| crystal | system | theory | remark | harmonic free energy of adsorption at 10 Pa (200 °C) [eV] | harmonic free energy of adsorption at 10 Pa (300 °C) [eV] | harmonic free energy of adsorption at 10 Pa (400 °C) [eV] |
|---|---|---|---|---|---|---|
| Al(CH3)3 adsorbate on Mo(110) | - | rev-vdW-DF2 | this method missed its lab check on binding energies; some starts fell apart, so it may be short-lived | -0.42 | -0.11 | 0.19 |
| cyclo[CH2CH2CH2CHCH] adsorbed on Si-terminated IrSi(011) (axes b < a < c) | - | rev-vdW-DF2 | this method missed its lab check on binding energies | 0.17 | 0.46 | 0.74 |
| CH3C(CH2)NH2 adsorbed on Cu(111) | - | r2SCAN+rVV10//rev-vdW-DF2 | the same calculation in rev-vdW-DF2 missed its lab check on binding energies | 0.16 | 0.40 | 0.65 |
| adsorbed SiH3OCH(CH2N(CH3)2)(CH3) on the Si-terminated NiSi2(111) surface | - | r2SCAN+rVV10//rev-vdW-DF2 | the same calculation in rev-vdW-DF2 missed its lab check on binding energies; some starts fell apart, so it may be short-lived | 0.43 | 0.71 | 0.99 |
| Cu(Me-amd) adsorbed on Al-terminated θ-CuAl2(001) | Me-amd: N,N'-dimethylacetamidinate | rev-vdW-DF2 | this method missed its lab check on binding energies; some starts fell apart, so it may be short-lived | -2.84 | -2.52 | -2.22 |
| adsorbed AlClI2 on Al/Ni-terminated NiAl(110) | - | r2SCAN+rVV10//rev-vdW-DF2 | the same calculation in rev-vdW-DF2 missed its lab check on binding energies; a pose with a barely broken bond is lower; some starts fell apart, so it may be short-lived | -0.75 | -0.49 | -0.23 |
| AlH3(N(CH3)3) on Ru(0001) | - | optB88-vdW//rev-vdW-DF2 | the same calculation in rev-vdW-DF2 missed its lab check on binding energies | -2.62 | -2.35 | -2.08 |
| SiClF3/C49-TiSi2(021) (Si-terminated, a < c < b) | - | r2SCAN+rVV10//rev-vdW-DF2 | the same calculation in rev-vdW-DF2 missed its lab check on binding energies | 0.89 | 1.12 | 1.34 |
| SiH3CH3 adsorbed on Sc/Si-terminated ScSi(010) (axes c < a < b) | - | rev-vdW-DF2 | this method missed its lab check on binding energies | 0.03 | 0.27 | 0.50 |
| Al(CH3)2Cl adsorbate on Rh(211) | - | RPBE//rev-vdW-DF2 | the same calculation in rev-vdW-DF2 missed its lab check on binding energies; some starts fell apart, so it may be short-lived | -0.07 | 0.19 | 0.45 |
| SiCl3OH adsorbate on a Mo/Si-terminated (110) slab of tetragonal MoSi2 | - | rev-vdW-DF2 | this method missed its lab check on binding energies | -0.44 | -0.18 | 0.08 |
| CH2NH adsorbed on Ni-terminated δ-Ni2Si(100) (axes b < a < c) | - | r2SCAN+rVV10//rev-vdW-DF2 | the same calculation in rev-vdW-DF2 missed its lab check on binding energies | -0.46 | -0.19 | 0.07 |
| Al(acetylacetonate)I2/CoAl(110) (Al/Co-terminated) | acac: acetylacetonate | optB88-vdW//rev-vdW-DF2 | the same calculation in rev-vdW-DF2 missed its lab check on binding energies; an adsorbate has partly split; some starts fell apart, so it may be short-lived | -1.80 | -1.51 | -1.23 |
| N2* on Si-terminated Mo5Si3(110) | - | rev-vdW-DF2 | this method missed its lab check on binding energies | 0.63 | 0.85 | 1.08 |
| AlI adsorbed at the Al-terminated γ-TiAl(110) surface | - | optB88-vdW//rev-vdW-DF2 | the same calculation in rev-vdW-DF2 missed its lab check on binding energies | -1.16 | -0.92 | -0.68 |
| HF on the Si-terminated PtSi(011) surface (axes b < a < c) | - | optB88-vdW//rev-vdW-DF2 | the same calculation in rev-vdW-DF2 missed its lab check on binding energies | 0.67 | 0.85 | 1.04 |
| adsorbed AlH(CH3)2 on Al/Rh-terminated RhAl(110) | - | optB88-vdW//rev-vdW-DF2 | the same calculation in rev-vdW-DF2 missed its lab check on binding energies; a bond is so stretched that an adsorbate may be little more than its pieces | -1.10 | -0.84 | -0.59 |
| SiH4 adsorbed on Si-terminated MnP-type RhSi(011) (axes b < a < c) | - | rev-vdW-DF2 | this method missed its lab check on binding energies | 0.65 | 0.86 | 1.08 |
| Al(CH3CH(CH2)CH3)2(N(CH3)2) adsorbed on Al/Sc-terminated Al3Sc(111) | - | r2SCAN+rVV10//rev-vdW-DF2 | the same calculation in rev-vdW-DF2 missed its lab check on binding energies | -0.51 | -0.19 | 0.13 |
| N2 adsorbate on Ir(111) | - | rev-vdW-DF2 | this method missed its lab check on binding energies | 0.50 | 0.73 | 0.95 |
| NO* on Si-terminated NbSi2(10-12) | - | rev-vdW-DF2 | this method missed its lab check on binding energies; the surface itself rearranges; some starts fell apart, so it may be short-lived | -1.60 | -1.34 | -1.09 |
| Si-terminated HfSi(210) slab with SiClI3 adsorbed (bulk axes b < c < a) | - | rev-vdW-DF2 | this method missed its lab check on binding energies; an adsorbate has partly split; a pose with a barely broken bond is lower; some starts fell apart, so it may be short-lived | -1.77 | -1.51 | -1.25 |
| CH3 adsorbed on W(110) | - | rev-vdW-DF2 | this method missed its lab check on binding energies | -1.48 | -1.23 | -0.98 |
| Al(CH3)2Br* on Al-terminated Al3Ta(110) | - | RPBE//rev-vdW-DF2 | the same calculation in rev-vdW-DF2 missed its lab check on binding energies | 0.76 | 1.04 | 1.32 |
| SiHCl3 adsorbate on Ni(111) | - | r2SCAN+rVV10//rev-vdW-DF2 | the same calculation in rev-vdW-DF2 missed its lab check on binding energies; some starts fell apart, so it may be short-lived | 0.64 | 0.87 | 1.10 |
| RuCl4* on Al-terminated RuAl(100) | - | RPBE//rev-vdW-DF2 | the same calculation in rev-vdW-DF2 missed its lab check on binding energies | -4.07 | -3.79 | -3.51 |
| SiH3Cl adsorbed on Si-terminated Mo3Si(110) | - | r2SCAN+rVV10//rev-vdW-DF2 | the same calculation in rev-vdW-DF2 missed its lab check on binding energies | -0.44 | -0.18 | 0.07 |
| AlH(CH3)Cl* on Al-terminated Al3Ti(110) | - | RPBE//rev-vdW-DF2 | the same calculation in rev-vdW-DF2 missed its lab check on binding energies; some starts fell apart, so it may be short-lived | 0.20 | 0.47 | 0.74 |
| SiI3CH2CHCH2 surface species on NiSi(010) with Ni and Si in the outermost layer (axis lengths b < a < c) | - | r2SCAN+rVV10//rev-vdW-DF2 | the same calculation in rev-vdW-DF2 missed its lab check on binding energies | -1.12 | -0.79 | -0.46 |
| C2H2 adsorbed on Co(0001) | - | rev-vdW-DF2 | this method missed its lab check on binding energies | -1.71 | -1.46 | -1.20 |
| adsorbed SiCl3CH2CHCH2 on Co/Si-terminated CoSi(100) | - | r2SCAN+rVV10//rev-vdW-DF2 | the same calculation in rev-vdW-DF2 missed its lab check on binding energies; an adsorbed state has a lower form, perhaps behind a barrier; the slab's lower magnetic state isn't used | -0.34 | -0.04 | 0.26 |
| adsorbed SiCl3OCH(CH3)2 on Si/Ti-terminated Ti5Si3(0001) | - | r2SCAN+rVV10//rev-vdW-DF2 | the same calculation in rev-vdW-DF2 missed its lab check on binding energies; run without spin, with rev-vdW-DF2's change with spin added; the program warned about an electronic state; some starts fell apart, so it may be short-lived | -1.16 | -0.88 | -0.60 |